Computed values

Calculations on Ni2SiO4 (space group Pnma) (ion: Cu, by: interstitial, directions: 1) with HSE06 (on a learned potential's structures, which DFT didn't relax again where its forces were small, with any size correction from that potential's own relaxations, and in HSE06's lattice) yield a HSE06 migration barrier of interstitial Cu along the lowest-energy path of 0.96 eV.
Calculations on TlV4Se6S2 (space group Cm) with r²SCAN yield a B0 of 27 GPa.
With r²SCAN, we obtain for Mg₂RuO₄ (space group P4₁22) a cell volume per atom of 10.8 Å³ per atom.
With r²SCAN, we obtain for B₁₀O₉N₄ (space group Amm2) a cell volume per atom of 11.9 Å³ per atom.
Calculations on LiIn2GaAs2Te2 (space group P-4m2) with r2SCAN+rVV10 yield a magnetic moment of 0.00 Bohr magnetons per atom.
With r²SCAN, we obtain for the neutral Va(O) defect in SrCaPb₂O₆ (space group R3) a net moment change per monovacancy (ΔM_vac) of 0.00 μB.
Calculations on Ti₃TaN₅ (space group Cmmm) with r²SCAN yield a cell volume per atom of 10.5 Å³ per atom.
With r2SCAN+rVV10, we obtain for KZr₂In₃ (space group I4/mmm) a modulus of elasticity in shear of 7 GPa and a Young modulus of 20 GPa.
With r²SCAN, we obtain for WPt₃ (space group C2/m) (elements: metals) an E_form of the lowest-energy stoichiometric antisite pair of 1.13 eV.
With HSE06, we obtain for FeGaAlSe₄ (space group I4̄) a computed direct band gap of 2.41 eV and a computed SOC-corrected band gap of 2.39 eV.
Calculations on melilite-type Sr₂MgSi₂O₇ with an estimate of Ce³⁺'s light (r2SCAN+U ΔSCF and a learned potential's force constants, scaled to measurement) yield an estimated Ce³⁺ 5d→4f emission energy of 3.55 eV.
With r2SCAN+D4, we obtain for BiGeSe₂I (space group P6₃mc) a B0 of 26 GPa.
Calculations on NaInI3 (space group R-3) with r2SCAN+rVV10 yield an elongation of the equilibrium crystal shape of 1.
Calculations on Zn₄GaAl₅S₁₂ (space group P1) with r²SCAN yield a magnetic moment of 0.00 Bohr magnetons per atom.
Calculations on α-Bi₂Sn₂O₇ (space group Cc) with r²SCAN yield a magnetic moment of 0.00 Bohr magnetons per atom.
With r2SCAN+D4, we obtain for ZrTe2 (space group P-31c) a cell volume per atom of 33.4 Å³ per atom.
With r²SCAN, we obtain for CsTh2As2P (space group P-3m1) (elements: metals) an E_form of the lowest-energy stoichiometric antisite pair of 4.53 eV.
Calculations on Sn₃O₄ (space group P2₁/c) with r²SCAN yield a modulus of elasticity in shear of 29 GPa and a Young modulus of 68 GPa.
Calculations on ZnPd(BO₃)₂ (space group R3̄) with r2SCAN+rVV10 yield a modulus of elasticity in shear of 84 GPa and a Young modulus of 217 GPa.
Calculations on Zr₇Se₁₂S₂ (space group P3̄) with r2SCAN+rVV10 yield a magnetic moment of 0.00 Bohr magnetons per atom.
Calculations on the (101) surface of ThP2O7 (space group P21) with r²SCAN yield a surface formation energy of 0.65 J/m2.
With an optimally tuned hybrid (PBE-based), we obtain for Bi2O2(TeO3) (space group Aem2) a tuned short-range exact-exchange mixing parameter of 20.3 % and a second central moment of the Wannier function used in the tuning procedure of 1.35 Å².
Calculations on As4O6 (space group I-43m) with HSE06 yield a computed band gap of 4.35 eV. Measurements on As4O6 (phase not stated) find a band gap of 4.0 eV.
Calculations on the (111) surface of Rb2PtI6 (space group Fm-3m) (against: TiO2) with band alignment (HSE06, as a correction to r2SCAN+rVV10) (remark: about 0.6 eV less on a face of like energy) yield a HSE06 conduction band offset at the most stable surface relative to rutile TiO₂ of -0.02 eV.